Crystal; Symmetry; Functional; Result
In2PaBr6; #14; r²SCAN+rVV10; "electron mass (at 11° from [10−1]) 18 m_e; electron mass (at 24° from [101]) 20 m_e; electron mass (along b) 20 m_e"
BaCaFe4O8; P-31m; r²SCAN+U; "electron mass (in the ab plane) 17 m_e; electron mass (along c) 37 m_e"
TlUBr4; #15; r²SCAN+U; electron mass (along c) 0.079 m_e
ScGaMoO6; #102; DFT (r2SCAN); "electron mass (in the ab plane) 2.4 m_e; electron mass (along c) 1.1 m_e"
RbIn2Sn2Cl7; #44; r²SCAN+rVV10; "electron mass (along c) 1.2 m_e; electron mass (along b) 1.7 m_e; electron mass (along a) 2.7 m_e"
C20H18S2; #36; r²SCAN+rVV10; "electron mass (along c) 3.0 m_e; electron mass (along b) 3.6 m_e; electron mass (along a) 5.5 m_e"
Np(SeO3)2; P21/c; DFT (r2SCAN); "electron mass (at 7° from the normal to the bc plane) 9.4 m_e; electron mass (along b) 11 m_e"
In4(P2S6)3; P21/c; r²SCAN+rVV10; "electron mass (along b) 0.30 m_e; electron mass (at 5° from c) 0.36 m_e; electron mass (at 5° from the normal to the bc plane) 0.89 m_e"
C15H9BrCl2O; #2; r²SCAN+rVV10; "electron mass (at 8° from b) 2.3 m_e; electron mass (at 7° from a) 13 m_e"
KPb2LaSe4; #10; r²SCAN+rVV10; "electron mass (along b) 0.23 m_e; electron mass (at 9° from the normal to the ab plane) 0.44 m_e; electron mass (at 9° from a) 1.5 m_e"
C6H15Cl3N3Sc; #11; r²SCAN+rVV10; "electron mass (at 20° from a) 13 m_e; electron mass (at 20° from the normal to the ab plane) 16 m_e; electron mass (along b) 50 m_e"
BiNiV2O8; #164; r²SCAN+U; "electron mass (in the ab plane) 16 m_e; electron mass (along c) 2.3 m_e"
MgNi4O8; #166; r²SCAN+U; "electron mass (in the ab plane) 1.4 m_e; electron mass (along c) 1.6 m_e"
LiAlB2O5; #15; DFT (r2SCAN); "electron mass (at 3° from a) 0.56 m_e; electron mass (along b) 0.57 m_e; electron mass (at 3° from the normal to the ab plane) 0.66 m_e"
YIrF6; #148; DFT (r2SCAN); "electron mass (in the ab plane) 2.0 m_e; electron mass (along c) 1.7 m_e"
GaSnI2Cl; #63; r²SCAN+rVV10; "electron mass (along c) 0.40 m_e; electron mass (along b) 0.46 m_e; electron mass (along a) 0.56 m_e"
LiBaLuO3; #63; DFT (r2SCAN); "electron mass (along a) 0.31 m_e; electron mass (along b) 0.82 m_e; electron mass (along c) 1.2 m_e"
Y2O2(CN2); #164; DFT (r2SCAN); "electron mass (in the ab plane) 0.66 m_e; electron mass (along c) 1.6 m_e"
La2NpO6; C2/m; DFT (r2SCAN); "electron mass (along a) 6.5 m_e; electron mass (along b) 9.4 m_e"
LiTlZnF4; #11; DFT (r2SCAN); "electron mass (at 3° from [101]) 0.61 m_e; electron mass (along b) 0.64 m_e; electron mass (at 19° from [10−1]) 0.91 m_e"
Lu6WO12; #148; DFT (r2SCAN); "electron mass (in the ab plane) 10 m_e; electron mass (along c) 3.5 m_e"
Fr2Cd2O3; #12; DFT (r2SCAN); "electron mass (along b) 0.22 m_e; electron mass (at 16° from a) 0.23 m_e; electron mass (at 16° from the normal to the ab plane) 0.32 m_e"
RbTl3Np2Se6; C2/m; r²SCAN+rVV10; "electron mass (along b) 7.2 m_e; electron mass (at 3° from a) 26 m_e"
CsAuBr2Cl; #139; r²SCAN+rVV10; electron mass (in the ab plane) 0.11 m_e
NiV2O6; P42/mnm; r²SCAN+U; "electron mass (in the ab plane) 2.6 m_e; electron mass (along c) 1.0 m_e"
C10H6F4O4; #14; r²SCAN+rVV10; "electron mass (along b) 5.0 m_e; electron mass (at 18° from c) 8.5 m_e; electron mass (at 18° from the normal to the bc plane) 19 m_e"
Rb2TlPuO6; #139; DFT (r2SCAN); "electron mass (in the ab plane) 7.8 m_e; electron mass (along c) 0.75 m_e"
CsHBr2; #140; r²SCAN+rVV10; "electron mass (in the ab plane) 0.40 m_e; electron mass (along c) 0.38 m_e"
Li2Ca2Si5O13; #2; DFT (r2SCAN); "electron mass (at 12° from a) 0.51 m_e; electron mass (at 14° from the normal to the ac plane) 0.54 m_e; electron mass (at 7° from the normal to the ab plane) 0.57 m_e"
Gd2CoZnAs2O2; #115; DFT (r2SCAN); "electron mass (in the ab plane) 0.83 m_e; electron mass (along c) 1.2 m_e"
Al3Te3I; Pnma; r²SCAN+rVV10; "electron mass (along b) 0.19 m_e; electron mass (along a) 0.71 m_e; electron mass (along c) 1.1 m_e"
K2LiAsO4; #12; DFT (r2SCAN); "electron mass (at 18° from the normal to the bc plane) 0.49 m_e; electron mass (along b) 0.53 m_e; electron mass (at 18° from c) 0.54 m_e"